DFT results

r2SCAN with HSE06 band edges gives Mo3Si on BP(001) (remark: this method failed a lab check: a barrier's change between two contacts on one III–V crystal; this method failed a lab check: a barrier's change between two nitrides or other such compounds on Si or Ge) an electron barrier of 1.23 eV and a hole barrier of 0.716 eV.
r2SCAN+rVV10 gives P63mc AlN(11-20) on Cmcm Ta3N5(110) a work of separation of 1.94 J/m², a shortest distance across of 1.86 Å and an interface dipole of 0.180 eV.
r2SCAN+rVV10 predicts that Fm-3m NbN(100) on P-3m1 Ge2Sb2Te5(0001) (remark: this method failed a lab check: work of separation) has a work of separation of 0.714 J/m².
r2SCAN+rVV10 with HSE06 band edges gives GaAsO$_4$(0001) grown on rhombohedral Al$_2$O$_3$(0001), fit 2 a valence offset (film less substrate) of -1.39 eV and a conduction offset (film less substrate) of -4.28 eV.
r2SCAN+rVV10 gives a Ni$_2$Si(100)/monoclinic HfZrO$_4$(001) [ferroelectric hafnia (100)] junction (remark: this method failed a lab check: work of separation) a work of separation of 1.81 J/m².
r2SCAN+rVV10 gives an Ag$_3$AsS$_4$(010)/YOF(01$\bar{1}$2) junction, fit 2 a work of separation of 0.625 J/m², a shortest distance across of 2.34 Å and an interface dipole of 0.765 eV.
r2SCAN+rVV10 with HSE06 band edges predicts that a Ni$_3$Se$_2$(11$\bar{2}$0) contact to LaSb$_5$O$_{12}$(10$\bar{1}$4), fit 2 (remark: this method failed a lab check: a barrier's change between two metals on one substrate) has an electron barrier of 1.68 eV and a hole barrier of 3.03 eV.
HSE06 + spin-orbit coupling gives the junction between Sn$_{0.09375}$Si$_{0.90625}$ and Ge$_{0.8125}$Si$_{0.1875}$ (substrate: Ge(001)) an electron barrier from the first layer into the second of 0.572 eV, a hole barrier from the first layer into the second of -0.309 eV and a calculated second layer's gap of 0.824 eV.